{"formula": "cubic Cd4TeSe3", "sg": "No. 215", "case": "selenium-on-cadmium antisite (Se_Cd)", "xc": "r2SCAN+rVV10 with HSE06 band edges", "remark": "further charges may be stable", "(+/2+) double donor level above the valence band [eV]": 0.08, "(+/2+) double donor level below the conduction band [eV]": 1.32, "(0/+) donor level above the valence band [eV]": 0.32, "(0/+) donor level below the conduction band [eV]": 1.08, "(2-/0) transition level above the valence band [eV]": 1.37, "(2-/0) transition level below the conduction band [eV]": 0.03}